First-principles data

## Nb-Co-Ni-Al compound NbCoNiAl (space group P4/nmm, tetragonal)
SevenNet-l3i5 (machine-learned potential) results
mean atomic volume: 13.3 Å³ per atom